Calculated properties

PBEsol gives the Hf1 In1 Pd1 (10-10) surface in P-62m (film thickness 6.6 Å) a surface energy per unit area of 1.89 J/m².

r2SCAN+rVV10 predicts that Hf1 Pt1 S6 Sn1 in P312 has a lattice parameter a of 6.209 angstrom, a length of lattice vector c of 5.977 angstrom, a calculated density of 5.697 g/cm³, a mean nearest-neighbour distance of 2.442 angstrom and an average interlayer spacing of 5.977 angstrom.

r2SCAN+SOC gives C_i^{0} in ordered W0.375Mo0.625 in Im-3m (tungsten-rich, 32 atoms/cell) (remark: doubtful: it includes the strain energy of another functional's geometry) a defect formation enthalpy ΔHf of 1.80 eV.

HSE06 predicts that Cl substituting for O (site 1 of 2) in Mg2FeTaO6 in R3 (16.7% Cl) (remark: not the ground state) has a calculated gap between the highest occupied and lowest unoccupied levels of 3.530 eV, a net spin magnetisation per cell of 4 μ_B and a maximum atom-resolved spin moment of 3.490 μ_B.

PBEsol+DMFT gives As1 Co3 O8 in R-3m a largest lasting magnetic moment of any d shell in the paramagnetic regime of 0.650 μ_B and a largest instantaneous d-shell moment m_inst of 1.427 μ_B.

PBEsol gives Mg2Zn3S3Te2 in R3m a lowest Γ-point phonon frequency excluding acoustic modes (imaginary reported as negative) of 27.34 1/cm.

HSE06 predicts that the (100) surface of BaAlSiF in P4/nmm (12.6 Å film) (remark: doubtful: it includes the strain energy of another functional's geometry) has a surface energy per unit area of 0.68 J/m².

PET-OMat-S (machine-learned potential) predicts that ordered Sn0.2Ge0.8S0.2Te0.7Se0.1 in Pm has a GH of 17.26 GPa, a VRH Young's modulus of 43.36 GPa, a highest phonon frequency at q = 0 for the cell used in the calculation of 227.5 1/cm, a Poisson's ratio (Voigt–Reuss–Hill average) of 0.256, a longitudinal wave velocity of the polycrystalline aggregate of 3.065 km s⁻¹ and a S-wave velocity of the polycrystalline material of 1.755 km s⁻¹.

PET-MAD-S 1.6 (machine-learned potential) predicts that Cd substituting for Al in LaAl2Ge2 in P-3m1 (1 in 12) has an energy of substitution of 0.12 eV.

MGGAC gives the As1 Ga3 N1 Sb1 (010) surface in Cm (film thickness 5.7 Å) an electron affinity (EA) of 4.49 eV.

PBEsol gives Eu_i^{0} in Eu1 O2 Rb1 in R-3m (28-atom supercell, referenced to the pure elements) a defect formation enthalpy ΔHf of 0.06 eV.

r2SCAN predicts that a (11-20)-oriented film of Co1 Nb1 Ru1 (~8 Å thick, outermost Co replaced by Cu) has a workfunction of 4.94 eV.

HSE06 gives Ag1 Al7 Ca2 in C222 an electronic density of states near the Fermi level (within about 0.4 eV) of 0.216 states/eV per atom.

HSEsol+SOC predicts that a (10-11)-oriented film of Ge2 O6 Zr1 (thickness ≈ 12 Å, indices referred to the ordered cell) has a calculated bandgap energy of 4.89 eV.

MACE-MPA-0 (machine-learned potential) gives Cr6 Ge5 Nb1 Sn1 in P-6m2 an elastic Debye temperature θD of 387.0 K.

PBEsol predicts that C_i^{0} in Fe1 Ga1 Zr4 in P4/mcc (24-atom supercell, referenced to the pure elements) has a defect formation enthalpy ΔHf of -0.37 eV.

BEEF-vdW gives In_Ag (site 3 of 3) in Ag3 Al1 Cu3 in R3m (1 of 12 replaced) an electronic density of states near the Fermi level (within about 0.4 eV) of 0.288 states/eV per atom.

vdW-DF3-opt2 gives Pt3 Ti2 in Cmcm a calculated bandgap energy of 0.00 eV.

MS-PBEl predicts that the Co1 Ni2 Ta1 (100) surface in I-4m2 (film thickness 7.2 Å) has an electronic density of states near the Fermi level (within about 0.2 eV) of 1.052 states/eV per atom.

HSE06 gives Nb_Al in purple plague (AuAl2) in Fm-3m (1 of 16 replaced) an electronic density of states near the Fermi level (within about 0.4 eV) of 0.263 states/eV per atom.

HSE06 predicts that Ca2 Pt3 Rh1 in R-3m has an electronic density of states near the Fermi level (within about 0.4 eV) of 0.394 states/eV per atom.

DSH predicts that a vanadium-on-silicon substitution (site 4 of 4) in SiO2 (silica) in C2 (doped with 12.5% vanadium) (remark: doubtful) has a calculated widest band gap in the vicinity of the Fermi level of 8.609 eV. Experiment gives undoped SiO2 (phase not stated) a band gap of 9.0 eV (indirect).

r2SCAN predicts that Mn_Ni in Bi1 F6 Ni1 in R-3 (1 of 4 replaced) has an energy of substitution of -4.24 eV.

PBEsol predicts that Cu_i^{0} in Ba1 Cu2 O3 in Cmmm (supercell size: 36 atoms) has an electronic density of states near the Fermi level (within about 0.4 eV) of 0.309 states/eV per atom.

r2SCAN predicts that Zr_Ga in wolframite-type gallium tantalate (1 of 4 replaced) has a lattice parameter a of 4.658 angstrom, a cell parameter along the b axis of 5.626 angstrom, a length of lattice vector c of 5.049 angstrom, an average distance from the dopant site to its 6 nearest neighbors of 2.090 angstrom and a lattice volume change on a per-atom basis of 4.031 %.

PBEsol gives Zr_Y in Cu4 Ga3 Pt1 Y2 in P-4m2 (1 of 8 replaced) an energy of substitution of 0.77 eV.

WC predicts that Cd_Ir in pyrite-type iridium oxide (doped with 25% cadmium) has an electronic density of states near the Fermi level (within about 0.4 eV) of 0.577 states/eV per atom.

r2SCAN predicts that a neutral Al vacancy in Ga3AlN2As2 in Pm (32-atom cell) has an electronic density of states near the Fermi level (within about 0.4 eV) of 0.138 states/eV per atom.

PET-OMat-S (machine-learned potential) predicts that Fe1 Hf2 Sn2 Zr4 in Amm2 has a S-wave velocity of the polycrystalline material of 2.530 km s⁻¹ and an elastic Debye temperature θD of 303.0 K.

r2SCAN+rVV10 gives the Cr7 V1 (100) surface in I4/mmm (film thickness 6.0 Å) a surface energy per unit area of 3.94 J/m².

PBEsol predicts that the (11-20) surface of Ga5N2As2Sb in R3m (3.7 Å film) has a surface energy per unit area of 0.12 J/m².

PBEsol predicts that Ga2 Hf2 Ti1 in P4/mbm (remark: without LO-TO splitting) has a highest-frequency Γ mode without LO–TO splitting of 259 1/cm.